AgIn4AlTe8 (P-42m) by PET-OMat-S (machine-learned potential) → stiffness matrix element C44 14.10 GPa, Poisson's ratio (Hill) 0.266
MnFe$_2$Ni (I4/mmm) by PET-OMat-S (machine-learned potential) → stiffness matrix element C44 120.2 GPa, Poisson's ratio (Hill) 0.276, longitudinal wave velocity of the polycrystalline aggregate 5.730 km s⁻¹, polycrystalline transverse sound velocity 3.190 km s⁻¹, Θ$_D$ (elastic) 470.9 K
Co4Pd2Ni (R3m) by MACE-MPA-0 (machine-learned potential) → stiffness matrix element C44 69.63 GPa, Poisson's ratio (Hill) 0.309, longitudinal wave velocity of the polycrystalline aggregate 5.526 km s⁻¹, polycrystalline transverse sound velocity 2.903 km s⁻¹, Θ$_D$ (elastic) 417.5 K
BaAl$_2$S$_4$ (P4/nbm) by SevenNet-l3i5+D3(BJ) (machine-learned potential) → stiffness matrix element C44 17.99 GPa, Poisson's ratio (Hill) 0.274, longitudinal wave velocity of the polycrystalline aggregate 4.353 km s⁻¹, polycrystalline transverse sound velocity 2.427 km s⁻¹, Θ$_D$ (elastic) 275.0 K